| Formula | Symmetry | System | Method | Remark | DOS within ~0.2 eV of EF [states/eV per atom] | Spin polarization near the Fermi level [%] | Highest spin magnetic moment among all atomic sites [Bohr magnetons] |
|---|---|---|---|---|---|---|---|
| UIr2Ge2 | I4/mmm | +1% biaxial strain in the (001) plane | optB86b-vdW | not the ground state | 1.590 | 66.70 | 2.022 |